DFT results

| crystal | space group | case | functional | remark | result |
|---|---|---|---|---|---|
| adsorption structure of NO on bare, non-hydroxylated α-Al2O3(0001) | - | coverage 0.73 per nm², intact | r²SCAN+rVV10 | - | deformation energy of the surface 0.11 eV; deformation energy of the adsorbate 0.00 eV; interaction energy of the deformed adsorbate and surface -0.77 eV; nonlocal dispersion term of the adsorption energy -0.11 eV; zero-point energy change on adsorption 0.05 eV; highest harmonic wavenumber of the adsorbate 1928 cm-1 |
| LiNbO3 | R3c, #161 | LiNbO3-type structure, in compression along [10-10], other stresses relaxed | r²SCAN | - | stiffness of the softest long-wavelength acoustic wave (at 12% compressive strain) 31.1 GPa; stiffness of the softest long-wavelength acoustic wave (at 16% compressive strain) 5.6 GPa |
| bare Cu(111) slab | - | surface Cu atom (bonded to 9 Cu, and to 2 C of the adsorbate; level with the adsorbate-free surface's top heavy atom) beside intact adsorbed hexafluorobutadiene, coverage 1.14 per nm² | r²SCAN ΔSCF on r²SCAN+rVV10 geometries | its lab check passed, but had no case like this | core-level Cu 2p3/2 binding energy (from the Fermi level, calibrated to one measured line) 932.70 eV; core-level Cu 2p3/2 binding-energy shift (relative to the substrate's own line) -0.10 eV; initial-state part of the Cu 2p3/2 shift (relative to the substrate's own line) -0.21 eV; final-state (screening) part of the Cu 2p3/2 shift (relative to the substrate's own line) 0.11 eV |
| adsorption structure of NF3 on bare, non-hydroxylated β-Ga2O3(010) | - | coverage 0.73 per nm², intact | rev-vdW-DF2//r²SCAN+rVV10 | not checked against measurements; the surface is metastable, as it has a lower form; at best metastable, as a reacted form is lower in r2SCAN+rVV10 | adsorption energy (negative if bound) -0.31 eV |
| Ta_Al in IrAl(110) (Al/Ir-terminated, site depth 2.2 Å) | - | - | BEEF-vdW on rescaled rev-vdW-DF2 geometries | the same calculation in rev-vdW-DF2 missed its lab check on pure metals | substitution energy (Ta taken from solid Ta, Al returned to solid Al) 0.70 eV; segregation energy (from the like site 4.4 Å deep, negative if this site is favored) -0.63 eV |
| an extra Al atom in amorphous SiOCN with 11% H | - | charge +3, Fermi level at mid-gap, mean over cells' lowest sites | DD-PBE0 on r²SCAN geometries | not checked against measurements; the glass is a bond-switching model; the glass settled further in some cells | solution energy (against a free Al atom) 0.09 eV |
| Zr(NMe2)4 adsorbed on a free monolayer of MoS2 | - | coverage 0.72 per nm², intact | rev-vdW-DF2//r²SCAN+rVV10 | not checked against measurements | adsorption energy (negative if bound) -0.77 eV |
| amorphous InGaZnO4 | - | O atom (neighbours Zn at 2.07 Å (which has 4 O), In at 2.20 Å (5 O), In at 2.29 Å (5 O), In at 2.36 Å (5 O); 2.4 Å from the defect) at an O vacancy holding one H (charge -1; as H on metal; the missing O was bonded to 3 In; nearest metals In at 1.9 Å, In at 2.0 Å, In at 2.2 Å, Zn at 3.0 Å and In at 3.1 Å) | LAK ΔSCF on r²SCAN geometries | not checked against measurements; a learned potential made the glass; it may ionize in a larger cell; metals trap two of the electrons, and in HSE06 such forms are almost never as stable as charge +1; without the cell's charged background, about 0.2 eV higher per unit of positive charge | core-level O 1s binding-energy shift (relative to its element's mean in the defect-free film) -0.66 eV |